Computed values

splitting of CH3C(C)CHC(CH3)CO* into co-products CH3C(C)CHCCH3* and CO* on the (0001) face of ruthenium; r2SCAN+rVV10//rev-vdW-DF2 (remark: the same calculation in rev-vdW-DF2 missed its lab check); activation energy from the adsorbed reactant: 1.15 eV
decomposition of surface-bound N2H4 to surface-bound NH2NH and H on Mo(110) with 12.5 coadsorbed NH per nm², 1.12 nm² surface supercell; RPBE//rev-vdW-DF2 (remark: the barrier may be too high, as the path starts above the reactants' lowest state; the reactant is unbound in this method, so this means little); activation energy from the adsorbed reactant: 1.33 eV
the reaction cyclo[C(CH2CH3)(O)CHCHCHCH]* → CH3CH2C(O)CHCHCHCH* on Rh(111); RPBE//rev-vdW-DF2; activation energy from the adsorbed reactant: 0.66 eV
CH3CH2CH2CH3(ads) → CH3CH2CH2CH2(ads) + H(ads) on NiSi(111) with mixed Ni/Si termination; r2SCAN+rVV10//rev-vdW-DF2 (remark: the same calculation in rev-vdW-DF2 missed its lab check); activation energy from the adsorbed reactant: 1.21 eV; transition-state level on the energy profile, with the gas-phase reactant as zero: 0.77 eV
splitting of chemisorbed Al(CH3)Br2 into adsorbed Al(CH3)Br and a bromine adatom on Al-terminated Al3Ti(110); r2SCAN+rVV10//rev-vdW-DF2 (remark: the same calculation in rev-vdW-DF2 missed its lab check); activation energy from the adsorbed reactant: 0.15 eV; transition-state level on the energy profile, with the gas-phase reactant as zero: -1.81 eV
splitting of CHCHO* into co-products HCO* and CH* on the (110) face of tungsten; rev-vdW-DF2 (remark: this method missed its lab check); activation energy from the adsorbed reactant: 0.62 eV
MoOBr4* decomposition to MoBr4* + O* over Mo/N-terminated β-Mo2N(001); RPBE//rev-vdW-DF2 (remark: the path may rise further; a much lower path may exist; only an estimate, as no saddle converged; further bonds break past the saddle); activation energy from the adsorbed reactant: 1.82 eV; transition-state level on the energy profile, with the gas-phase reactant as zero: -2.57 eV
the reaction MoBr2* → MoBr* + Br* on Si-terminated Mo3Si(110); r2SCAN+rVV10//rev-vdW-DF2 (remark: the same calculation in rev-vdW-DF2 missed its lab check); activation energy from the adsorbed reactant: 0.45 eV
splitting of CHCO* into co-products CH* and CO* on the (111) face of platinum; r2SCAN+rVV10//rev-vdW-DF2 (remark: the same calculation in rev-vdW-DF2 missed its lab check); activation energy from the adsorbed reactant: 0.69 eV
reaction CH2CCHC(CH2)OH(a) → CH2CCHC(CH2)O(a) + H(a) on PtSi(011), Si termination, b < a < c axis convention; rev-vdW-DF2 (remark: this method missed its lab check; the barrier may be too low, as DFT didn't follow the whole path); activation energy from the adsorbed reactant: 0.47 eV; transition-state level on the energy profile, with the gas-phase reactant as zero: -2.54 eV
CH3C(O)CHC(CH2)O(ads) → CH3C(O)CHCCH2(ads) + O(ads) on IrAl(110) with mixed Al/Ir termination; RPBE//rev-vdW-DF2; activation energy from the adsorbed reactant: 1.17 eV
the reaction AlH3* → AlH2* + H* on Al-terminated Al3Ta(110); rev-vdW-DF2 (remark: this method missed its lab check; the top lies below the separated reactants or products); activation energy from the adsorbed reactant: 0.55 eV; transition-state level on the energy profile, with the gas-phase reactant as zero: -1.60 eV
dissociation of SiI2N(C(CH3)(NCH(CH3)2))(CH(CH3)2)* into SiIN(C(CH3)(NCH(CH3)2))(CH(CH3)2)* and I* on the Si-terminated CoSi2(111) surface; optB88-vdW//rev-vdW-DF2 (remark: the same calculation in rev-vdW-DF2 missed its lab check); activation energy from the adsorbed reactant: 0.09 eV
*SiFI3 → *SiFI2 + *I on t-MoSi2(112) (tetragonal phase, Si-terminated); RPBE//rev-vdW-DF2 (remark: an adsorbate has partly split); activation energy from the adsorbed reactant: 0.02 eV
formation of cyclo[C(CF3)CHC(CF3)OSiO]* and H* from cyclo[C(CF3)CHC(CF3)OSiHO]* on the Ir(211) facet; RPBE//rev-vdW-DF2 (remark: the saddle is mainly another motion than the bond's breaking); activation energy from the adsorbed reactant: 0.46 eV
elementary step CH3C(CH3)N* → CH3C(CH2)N* + H* on the N-terminated (10-11) surface of ε-phase TaN; optB88-vdW//rev-vdW-DF2 (remark: the same calculation in rev-vdW-DF2 missed its lab check); activation energy from the adsorbed reactant: 0.74 eV
CFO(ads) → CF(ads) + O(ads) on the Co(0001) surface; rev-vdW-DF2 (remark: this method missed its lab check); activation energy from the adsorbed reactant: 0.90 eV
CHCO(ads) → CHC(ads) + O(ads) on the Cu(111) surface; r2SCAN+rVV10//rev-vdW-DF2 (remark: the same calculation in rev-vdW-DF2 missed its lab check); activation energy from the adsorbed reactant: 2.19 eV
Ir(CH2CHCH2)(CO)3* → Ir(CO)3* + CH2CHCH2* on Si-terminated IrSi(011) (b < a < c); r2SCAN+rVV10//rev-vdW-DF2 (remark: the same calculation in rev-vdW-DF2 missed its lab check); activation energy from the adsorbed reactant: 0.35 eV; transition-state level on the energy profile, with the gas-phase reactant as zero: -3.19 eV
CH3CHC* → CH2CHC* + H* step on the Al-terminated γ-TiAl(110) slab; r2SCAN+rVV10//rev-vdW-DF2 (remark: the same calculation in rev-vdW-DF2 missed its lab check; the slab's lower magnetic state isn't used); activation energy from the adsorbed reactant: 1.25 eV
RhH(PF3)3(ads) → Rh(PF3)3(ads) + H(ads) on RhAl(110) with mixed Al/Rh termination; rev-vdW-DF2 (remark: this method missed its lab check); activation energy from the adsorbed reactant: 0.11 eV
the reaction C2H2* → 2 CH* on Al/Ni-terminated NiAl(110); RPBE//rev-vdW-DF2; activation energy from the adsorbed reactant: 1.54 eV; transition-state level on the energy profile, with the gas-phase reactant as zero: 0.07 eV
H loss from cyclo[CH2CH2CH2CH2CH2]* to the surface, giving cyclo[CH2CH2CH2CH2CH]* + H*, on Al/Sc-terminated Al3Sc(111); optB88-vdW//rev-vdW-DF2 (remark: the same calculation in rev-vdW-DF2 missed its lab check); activation energy from the adsorbed reactant: 1.14 eV; transition-state level on the energy profile, with the gas-phase reactant as zero: 0.62 eV
the reaction cyclo[CH2CH2CH2CH2CH2CH2CHCH]* → cyclo[CH2CH2CH2CHCH2CH2CHCH]* + H* on Al-terminated θ-CuAl2(001); r2SCAN+rVV10//rev-vdW-DF2 (remark: the same calculation in rev-vdW-DF2 missed its lab check); activation energy from the adsorbed reactant: 1.94 eV; transition-state level on the energy profile, with the gas-phase reactant as zero: 0.55 eV